Calculated properties

Experimentally, LiBiO3 (Pccn) has an optical gap of 1.8 eV (diffuse reflectance).
Q: What does GW (G₀W₀@PBEsol) give for lithium bismuthate in R3c, #161?
A: The calculated band gap is 1.58 eV.